Q: What does DFT-r2SCAN give for the point defect Hf_Ti in TiBiAl2O6 (R3, rhombohedral) (1-in-4 replacement) (remark: doubtful)?
A: The density of electronic states g(E) within roughly 0.4 eV on either side of the Fermi level is 0.141 states/eV per atom.

Task: estimate the DFT-r2SCAN result for the point defect Sr_La (site 1 of 2) in MgLa3In12 (P4/mmm, tetragonal) (1-in-6 replacement).
Answer: density of electronic states g(E) within roughly 0.4 eV on either side of the Fermi level 0.418 states/eV per atom

Task: estimate the r²SCAN+SOC result for W substituting for Ti (site 3 of 3) in MgTi5N6 (C2/m) (1 in 15).
Answer: density of electronic states g(E) within roughly 0.4 eV on either side of the Fermi level 0.302 states/eV per atom

Q: What does DFT-PBEsol give for the point defect Li_Au in LaAuCuGa2 (Cmme, orthorhombic) (1-in-6 replacement)?
A: The density of electronic states g(E) within roughly 0.4 eV on either side of the Fermi level is 0.571 states/eV per atom.

Q: What does LAK give for the point defect Ni_Pd in Pd2AgSn (Fm-3m, cubic) (25% Ni-doped)?
A: The density of electronic states g(E) within roughly 0.4 eV on either side of the Fermi level is 0.467 states/eV per atom.

Q: What does DFT (LDA) give for BaRhZn2 (R3m, rhombohedral)?
A: The density of electronic states g(E) within roughly 0.4 eV on either side of the Fermi level is 0.517 states/eV per atom.

Q: What does DFT-HSE06 give for Li substituting for Ag in PtAgCu8Al2 (P1) (1 in 4)?
A: The density of electronic states g(E) within roughly 0.4 eV on either side of the Fermi level is 0.227 states/eV per atom.

Task: estimate the WC result for Sc2GeO2 (I4/mmm).
Answer: density of electronic states g(E) within roughly 0.4 eV on either side of the Fermi level 0.268 states/eV per atom